rev-vdW-DF2 with spin-orbit coupling gives a 6-layer MoS₂ film with AbA CaC AbA CaC AbA BcB layer stacking (stacking order: bottom → top, anions: uppercase) (remark: not checked against measurements) a mean electrostatic potential at layer 2's atoms minus layer 1's (from the bottom) of 70.4 mV, a mean electrostatic potential at layer 3's atoms minus layer 2's (from the bottom) of -60.3 mV, a mean electrostatic potential at layer 4's atoms minus layer 3's (from the bottom) of 60.5 mV, a mean electrostatic potential at layer 5's atoms minus layer 4's (from the bottom) of -62.3 mV and a mean electrostatic potential at layer 6's atoms minus layer 5's (from the bottom) of -71.5 mV.